Simulation summary

With HSE06, we obtain for VScTe₂O₈ [P2₁/c] a calculated Eg of 3.99 eV. With HSE06, we obtain for AgHBr₃ [P1̄] a calculated Eg of 2.32 eV. Calculations on MgGa2TiO6 [R3] with HSE06 yield a calculated Eg of 5.09 eV. With HSE06, we obtain for RaPbI4 [C2/m] a calculated Eg of 3.31 eV. Calculations on CoFePO₄F [Cc] with HSE06 yield a calculated Eg of 3.57 eV. With HSE06, we obtain for the lanthanum tantalum oxide La₅Ta₂O₁₂ [C2/m] a calculated Eg of 1.67 eV. Calculations on YCu8In3 [R3m] with r²SCAN yield a calculated Eg of 0.00 eV. With HSE06, we obtain for the titanium vanadium selenide Ti₃VSe₆ [R3̄] a calculated Eg of 0.52 eV.